1. NaSrSbO4 [P21/c, no. 14]: r2SCAN shear modulus 41 GPa, Young's modulus 105 GPa
2. Ba3O2(SO4) [Cmc21, no. 36]: r2SCAN shear modulus 14 GPa, Young's modulus 37 GPa
3. Zr2MoO6 [P-1, no. 2]: r2SCAN+U shear modulus 107 GPa, Young's modulus 279 GPa
4. ordered PtGa1.5Al0.5 [Pn-3m, no. 224]: r2SCAN shear modulus 30 GPa, Young's modulus 83 GPa
5. LuAg3Sb2S6 [R-3, no. 148]: r2SCAN+rVV10 shear modulus 10 GPa, Young's modulus 27 GPa
6. CaNi35Zn44 [P-1, no. 2]: r2SCAN shear modulus 51 GPa, Young's modulus 135 GPa
7. BaNi2P4 [Cccm]: r2SCAN shear modulus 60 GPa, Young's modulus 150 GPa
8. VCoB3 [Cmcm, no. 63]: r2SCAN shear modulus 224 GPa, Young's modulus 540 GPa
9. ordered Sb2Se2.25S0.75 [P-1, no. 2]: r2SCAN+rVV10 shear modulus 14 GPa, Young's modulus 35 GPa
10. Cs2La2Ti3O10 [I4/mmm, no. 139]: r2SCAN+U+rVV10 shear modulus 55 GPa, Young's modulus 137 GPa
11. ordered Mg0.75Zn0.25O [P4/mmm, no. 123]: r2SCAN shear modulus 118 GPa, Young's modulus 288 GPa
12. GeO2 [I4/m]: r2SCAN shear modulus 90 GPa, Young's modulus 232 GPa; vs measured: GeO2 (amorphous, vitreous): Young's modulus = 43.3 GPa (298 K); GeO2 (rutile, P42/mnm): shear modulus = 150.9 GPa (293 K, Hill average of single-crystal elastic constants, ultrasonic pulse)
13. GeTa2O6 [Cc, no. 9]: r2SCAN+rVV10 shear modulus 74 GPa, Young's modulus 189 GPa
14. Ti3VCo2O [Fd-3m]: PBEsol shear modulus 99 GPa, Young's modulus 257 GPa
15. RbZr2OTe2 [P-3m1, no. 164]: r2SCAN+rVV10 shear modulus 25 GPa, Young's modulus 66 GPa
16. KSc(CO3)2 [R-3, no. 148]: r2SCAN shear modulus 26 GPa, Young's modulus 67 GPa
17. CsZr4N5 [R-3m]: r2SCAN shear modulus 90 GPa, Young's modulus 229 GPa
18. pyrochlore Mn2In2O7: r2SCAN shear modulus 109 GPa, Young's modulus 280 GPa
19. Ge2SeS [P21/m]: r2SCAN+rVV10 shear modulus 22 GPa, Young's modulus 52 GPa
20. LiTi3O2 [P63/mmc]: r2SCAN shear modulus 70 GPa, Young's modulus 178 GPa
21. Na2MgAl10O16F2 [P3m1, no. 156]: r2SCAN shear modulus 49 GPa, Young's modulus 129 GPa
22. Ba2BiScO6 [Fm-3m, no. 225]: r2SCAN shear modulus 89 GPa, Young's modulus 219 GPa
23. Ta2VC3 [C2/m, no. 12]: r2SCAN shear modulus 220 GPa, Young's modulus 528 GPa
24. Y5Si4 [Pnma, no. 62]: LDA shear modulus 45 GPa, Young's modulus 114 GPa